When LaSi2 (I41/amd) (0.2 at.% excess Si) is calculated with RPBE + dilute-defect thermodynamics (remark: the same calculation in r2SCAN missed its lab check on diffusion in compounds; a lower path may exist), the Q_eff for basal-plane diffusion via La vacancies at 300 °C, E_f + E_m is 3.02 eV, the Q_2V,eff (⟂ c, 300 °C), E_f,2V + E_m,2V is 2.78 eV, the E_a,eff(La_i, basal, 300 °C), formation + migration is 8.34 eV and the E_a,eff(Si_i, basal, 300 °C), formation + migration is 2.55 eV.